Q: What does r²SCAN give for InP (space group F-43m) (in shear on (111) along [-1-12], other stresses relaxed)?
A: The G (small strain) is 26.8 GPa.